First-principles data

We ran ωB97M-V/SMD//B3LYP-D4 on the second intermediate in the aqueous oxidation of the Ge-Si bond of Ge(SiH3)F2-SiH3 (a cluster model of SiGe) by HO2⁻ (3 further explicit waters, etchant at 1 mol/L, multistep oxidation; at this point: with the bond whole) and found that its WBI(Ge–Si_leaving) is 0.41, its IAO charge on the central Ge atom is 0.71 e and its q_IAO(leaving Si) is 0.83 e. We ran ωB97M-V/SMD//B3LYP-D4 on the first intermediate in the cleavage of the Ge–Si bond of the SiGe cluster model Ge(SiH3)(OH)2-SiH3 by OH⁻ in water (no further explicit waters, etchant at 1 mol/L, associative path; at this point: adduct) and found that its WBI(Ge–Si_leaving) is 0.92, its IAO charge on the central Ge atom is 0.90 e and its q_IAO(leaving Si) is 0.36 e. When the intermediate of Ge-Si bond oxidation by H2O2 in water, computed on the GeH2(SiH3)-SiH3 cluster model of SiGe (4 further explicit waters, etchant at 1 mol/L, multistep oxidation; at this point: with the bond whole) is calculated with ωB97M-V/SMD//B3LYP-D4, the WBI(Ge–Si_leaving) is 0.96, the IAO charge on the central Ge atom is 0.02 e and the q_IAO(leaving Si) is 0.53 e. When the intermediate of Ge-Si bond oxidation by H2SO5 in water, computed on the GeH2(OH)-SiH3 cluster model of SiGe (3 further explicit waters, etchant at 1 mol/L, its parts already together, multistep oxidation; at this point: with the bond whole) is calculated with ωB97M-V/SMD//B3LYP-D4, the WBI(Ge–Si_leaving) is 0.93, the IAO charge on the central Ge atom is 0.57 e and the q_IAO(leaving Si) is 0.57 e. We ran ωB97M-V/SMD//B3LYP-D4 on the first transition state in the aqueous oxidation of the Ge-Si bond of GeH3-SiH3 (a cluster model of SiGe) by H2O2 with NH3 (3 further explicit waters, etchant at 1 mol/L, its parts already together, multistep oxidation; at this point: Si-O forms) and found that its WBI(Ge–Si_leaving) is 0.97, its IAO charge on the central Ge atom is 0.19 e and its q_IAO(leaving Si) is 0.49 e.